Rb2PdHg2Cl8 [C2/m], S incorporated on the Cl sublattice (S(Cl)) (1-fold site), 1 in 16 by HSE06 -> calculated widest DOS gap near the Fermi level EF 1.991 eV, calculated HOMO-LUMO energy gap ΔEHL 1.991 eV, net magnetic moment of the simulation cell (spin only) 1 μ_B, max. atomic spin moment ms 0.401 μ_B
Hf2TiS5Se [Cm], two-dimensional (2D) nanosheet, 2 layers by rVV10 -> VBM depth below vacuum 6.11 eV
LaRu2SiAs [I4mm] by PET-OMAD-S (machine-learned potential) (remark: without LO-TO splitting) -> highest Γ-point phonon frequency 373 cm⁻¹
TlCdSbCl6(11-20) slab [P312], 6.8 Å film by SCAN -> VBM depth below vacuum 7.41 eV